We ran r2SCAN on Mo₃CAs in Cmcm, No. 63 (+0.5% biaxial strain parallel to (001)) and found that its volume is 13.7 Å³ per atom.